Formula & Space group & Method & Remark & Enthalpy of mixing ΔH$_{mix}$ from the P$\bar{6}$2m end members ZrWSi and VWSi [meV atom⁻¹] \\
\hline
Zr$_{2}$VW$_{3}$Si$_{3}$ & Amm2 & PBE & doubtful: it includes the strain energy of another functional's geometry & 28.52 \\